Simulation summary

LaPtGaN in #129 by PET-OMat-S (machine-learned potential) → bulk modulus B 120 GPa
Ti4MoAl3 in #123, using the Ti4MoRu3 cell parameters by r²SCAN → density of electronic states g(E) within roughly 0.2 eV on either side of the Fermi level 0.808 states/eV per atom
TiTaNbN3 in #156, at 9 GPa by PBEsol → mean atomic volume 9.9 Å^3/atom
Rh4AgCu in Amm2, on the lattice of Co4AgCu by SOGGA → density of electronic states g(E) within roughly 0.2 eV on either side of the Fermi level 1.435 states/eV per atom
Pb4MgSe3Te2 in #166 by r²SCAN → mean atomic volume 29.7 Å^3/atom
C3H6Cl6Si3 in P-1 by HSE06+D3(BJ) → lowest zone-center optical phonon frequency (negative if imaginary) 35.93 cm⁻¹
In7AlN8 in #8, at 8 GPa by mBJ → effective mass of electrons 0.15 m₀
Ni2Mn3GaO8 in #13 by PBE+U → length of lattice vector a 6.127 Å, unit cell dimension b 6.121 Å, c lattice constant 10.19 Å, conventional unit-cell parameter β 126.0 deg
Ca4ZnTe4S in Immm by LDA → effective mass of electrons 0.96 m₀
Cu2HgSiS4 in Pmn21 by B1WC → calculated band gap 1.60 eV
RbAgHgSe2 in #119 by SCAN0 → calculated band gap 1.63 eV
tellurium in #4 by PBEsol+D3 (remark: doubtful: the gap is so narrow that the bands may be crossed or inverted) → calculated band gap 0.10 eV [experiment: Te (P3121): band gap = 0.33 eV (0 K)]
Sn4HgS5 in #166 by PBEsol → mean atomic volume 23.0 Å^3/atom
SnGeS2Se2, 2D slab by PET-OMat-S (machine-learned potential) → lowest zone-center optical phonon frequency (negative if imaginary) 69.78 cm⁻¹
ilmenite cadmium titanium oxide in #148 by r²SCAN → total energy with respect to the Pna21 structure -23.30 meV per atom
C14N2H6SeS in P1, at 6 GPa by r2SCAN+D3(BJ) (remark: without LO-TO splitting) → highest Γ-point phonon frequency 3298 cm⁻¹
HfTiVSe6 in #8, +3% axial strain along [010] at fixed cross-section by r2SCAN+D3(BJ) → avg. NN distance r_NN 2.550 Å, minimum first-shell coordination distance d_min of Hf 2.616 Å, longest center-to-vertex distance in the Hf coordination polyhedron 2.663 Å
ZnN2 in C2/m by TASK → calculated band gap 0.00 eV
GdAgOSe in #129, (001)-plane biaxial strain: +3% by PBEsol → magnetic moment 1.75 μB/atom
BaNiBiO6 in #149 by PBEsol → near-E_F spin polarization -77.80 %, largest local magnetic moment (spin contribution) 0.240 μB
Bi2SbS4 in #74, uniaxially strained by +2% along [100] by r²SCAN → mean atomic volume 26.6 Å^3/atom
TiWS3Se in #160 by rVV10 → density of electronic states g(E) within roughly 0.2 eV on either side of the Fermi level 0.427 states/eV per atom
Ti3SbO2 in #164, at 9 GPa by r²SCAN → mean atomic volume 12.2 Å^3/atom
Zr2CrAg in P4/mmm by r²SCAN → length of lattice vector a 3.223 Å, c lattice constant 7.145 Å, mass per unit volume 7.658 g/cm3, avg. NN distance r_NN 2.828 Å, minimum first-shell coordination distance d_min of Cr 2.753 Å, longest center-to-vertex distance in the Cr coordination polyhedron 2.753 Å